## orthorhombic CsNbMoO<sub>6</sub> (space group #46)
r2SCAN results
volumetric mass density: 4.83 g/cm3
energy relative to competing phases: -24 meV atom⁻¹
cohesive energy E<sub>c</sub>: 5.84 eV atom⁻¹

## triclinic Tl<sub>2</sub>V<sub>4</sub>O<sub>10</sub>(TeO<sub>3</sub>) (space group #1)
r2SCAN results
volumetric mass density: 4.78 g/cm3
energy relative to competing phases: 42 meV atom⁻¹
cohesive energy E<sub>c</sub>: 5.15 eV atom⁻¹

## trigonal K<sub>2</sub>Sc<sub>2</sub>As<sub>2</sub>O<sub>7</sub> (space group #164)
r²SCAN+rVV10 results
volumetric mass density: 2.88 g/cm3
energy relative to competing phases: 111 meV atom⁻¹
cohesive energy E<sub>c</sub>: 5.24 eV atom⁻¹

## triclinic PbOsO<sub>3</sub> (space group #2)
r2SCAN results
volumetric mass density: 8.86 g/cm3
cohesive energy E<sub>c</sub>: 4.97 eV atom⁻¹

## rhombohedral NiRhH<sub>2</sub> (space group #166)
r2SCAN results
volumetric mass density: 9.43 g/cm3
cohesive energy E<sub>c</sub>: 3.65 eV atom⁻¹
density of states at the Fermi energy: 0.59 per eV per atom

## orthorhombic Hf<sub>3</sub>PdH<sub>2</sub> (space group #47)
r2SCAN results
volumetric mass density: 12.52 g/cm3
energy relative to competing phases: 34 meV atom⁻¹
density of states at the Fermi energy: 0.61 per eV per atom

## monoclinic YPaAl<sub>2</sub>C<sub>3</sub> (space group #10)
r2SCAN results
volumetric mass density: 6.78 g/cm3
energy relative to competing phases: 27 meV atom⁻¹
cohesive energy E<sub>c</sub>: 6.26 eV atom⁻¹
density of states at the Fermi energy: 0.17 per eV per atom

## NaSnP (space group P63mc)
r2SCAN results
volumetric mass density: 3.63 g/cm3
energy relative to competing phases: 32 meV atom⁻¹

## orthorhombic NbOBrF (space group #44)
r²SCAN+rVV10 results
volumetric mass density: 4.72 g/cm3
energy relative to competing phases: 46 meV atom⁻¹
cohesive energy E<sub>c</sub>: 5.42 eV atom⁻¹

## Na2PdCl4 (space group C2/m)
r²SCAN+rVV10 results
volumetric mass density: 3.00 g/cm3
energy relative to competing phases: 23 meV atom⁻¹
cohesive energy E<sub>c</sub>: 3.22 eV atom⁻¹

## trigonal KNa<sub>3</sub>S<sub>4</sub> (space group #164)
r2SCAN results
volumetric mass density: 2.02 g/cm3
energy relative to competing phases: 12 meV atom⁻¹
cohesive energy E<sub>c</sub>: 3.02 eV atom⁻¹

## rhombohedral Na<sub>5</sub>LiBi<sub>2</sub> (space group #166)
r²SCAN+rVV10 results
volumetric mass density: 4.28 g/cm3
energy relative to competing phases: 62 meV atom⁻¹
cohesive energy E<sub>c</sub>: 2.01 eV atom⁻¹

## cubic lanthanum titanium trioxide (space group #221)
r2SCAN results
volumetric mass density: 6.37 g/cm3
density of states at the Fermi energy: 0.41 per eV per atom

## rock-salt nickel hydride
r2SCAN results
volumetric mass density: 7.96 g/cm3
energy relative to competing phases: 5 meV atom⁻¹
cohesive energy E<sub>c</sub>: 3.50 eV atom⁻¹
density of states at the Fermi energy: 0.37 per eV per atom

## Li5Nb5W3O24 (space group P1)
r2SCAN results
volumetric mass density: 5.67 g/cm3
energy relative to competing phases: 17 meV atom⁻¹
cohesive energy E<sub>c</sub>: 6.20 eV atom⁻¹

## monoclinic Rb<sub>3</sub>Co<sub>2</sub>H<sub>9</sub> (space group #12)
r2SCAN results
volumetric mass density: 3.49 g/cm3
cohesive energy E<sub>c</sub>: 2.46 eV atom⁻¹